Calculated properties

cubic Cu in Fm-3m, no. 225, cleavage fracture on (110) planes, cut across the 1.26 Å interlayer gap by r2SCAN meta-GGA -> rigid-body separation energy E_sep at a crack opening of 1.05 Å 1.942 J/m², rigid-body separation energy E_sep at a crack opening of 1.4 Å 2.512 J/m², rigid-body separation energy E_sep at a crack opening of 1.9 Å 3.068 J/m², rigid-body separation energy E_sep at a crack opening of 2.6 Å 3.482 J/m², rigid-body separation energy E_sep at a crack opening of 3.6 Å 3.698 J/m², unrelaxed W_sep at large separation 3.770 J/m²